We ran DD-PBE0 on HSE06 geometries on Sr_{Ga} in monoclinic Ga₂O₃ (charge +1, spin 1, on the Ga site with 6 O at a mean 2.00 Å, about Cs symmetry, nucleus: Ga with 6 O at 1.93 to 2.08 Å, 4.11 Å from the atom with the most spin, mean of 2 alike) (remark: a lower, rearranged state exists; the isotropic part lacks core polarization) and found that its ⁶⁹Ga isotropic hyperfine coupling is -15.6 MHz and its b(⁶⁹Ga) (axial hf term, A∥ = a + 2b) is 1.10 MHz.